First-principles data

With PET-OMAD-S (machine-learned potential), we obtain for ordered W₀.₂₅Mo₀.₇₅P₁.₅Sb₀.₅ [Cm, #8] a bulk elastic modulus of 166 GPa. Calculations on AgPd₂Cr [P4/mmm, #123] with PET-OMat-S (machine-learned potential) yield a bulk elastic modulus of 125 GPa.